With LAK with a full core hole on r2SCAN geometries, we obtain for an O atom (neighbours Zn at 1.90 Å (which has 3 O), Zn at 2.00 Å (4 O), Zn at 2.01 Å (4 O), In at 2.18 Å (6 O)) in a-InGaZnO$_4$ (defect-free, quenched sample 8, 1 eV broadening, energy scale calibrated to ZnO's measured peak) (remark: such values missed their lab check; a learned potential made the glass) an O K-edge onset energy (σ = 0.25 Mb) of 532.01 eV, an O K-edge XAS centroid (528–548 eV) of 538.57 eV, a X-ray absorption peak energy E$_p$ (O K edge, 1st of 4 peaks) of 533.4 eV, an E$_{peak}$ (O K-edge XAS, 2nd of 4 peaks) of 536.8 eV, an O K-edge absorption peak energy (3rd of 4 peaks) of 543.6 eV and an oxygen K-edge absorption peak energy (4th of 4 peaks) of 545.7 eV.
With r2SCAN with semicore states, we obtain for a Ga atom (bonded to 5 O at 1.89 to 2.04 Å) in amorphous In-Ga-Zn oxide (In:Ga:Zn = 10:1:1) (defect-free, quenched sample 3) (remark: such values missed their lab check; a learned potential made the glass) a C_Q(⁷¹Ga) of -10.3 MHz.
With harmonic transition-state theory on rev-vdW-DF2, we obtain for the N-transfer step from adsorbed CH3C(N)(O)N to the Cu(111) surface, CH3C(N)(O)N* → CH3C(O)N* + N* (remark: this method missed its lab check on barriers) a log10 k$_{fwd}$ (s⁻¹) at 200 °C of 11.3, a log10 k$_{fwd}$ (s⁻¹) at 300 °C of 11.6, a log10 k$_{fwd}$ (s⁻¹) at 400 °C of 11.9 and a log10 of the reverse rate constant in s⁻¹ at 300 °C, per site at unit coverages of 0.3.
With HSE06-D3(BJ)//r2SCAN+rVV10, we obtain for the reaction O-H* + Hf(NMe2)4 → O-Hf(NMe2)3* + HNMe2 (first ligand exchange) on hydroxylated MgO(111), with 13.1 bridging OH per nm² (0.91 nm² cell) (remark: not checked against measurements) an adsorption energy before reaction, E(adsorbed) − E(separated) of -1.33 eV, a reaction energy after desorption of the gaseous product, relative to the separated reactants of -2.30 eV, a reaction energy for the lowest-energy site found, between separated reactants and separated products of -2.36 eV and an E$_{rxn}$ with the gaseous product still adsorbed, relative to the separated reactants of -2.22 eV.